Calculated properties

compound & space group & system & measured & method & remark & lowest direct exciton binding energy [eV] & lowest bright exciton energy [eV] & n$_{BSE}$(589 nm) \\
\hline
scheelite-type LuVO4 & I41/a & - & - & HSE06+BSE & doubtful & 0.825 & 3.875 & 2.325 \\
RbS$_{2}$Sc & P6$_{3}$/mmc & same cell size and shape as CsScS$_{2}$ & - & HSE06+BSE & - & 0.488 & 2.975 & 2.595 \\
scheelite-type CaMoO4 & I41/a & +3% uniaxial strain along [110], other dimensions held & unstrained CaMoO4 (powellite, tetragonal, I41/a): refractive index = 1.974 (at 589 nm) & HSE06+BSE & - & 1.472 & 3.924 & 2.062 \\
CaHOF & Pmn21 & - & - & HSE06+BSE & - & 1.283 & 5.660 & 1.558 \\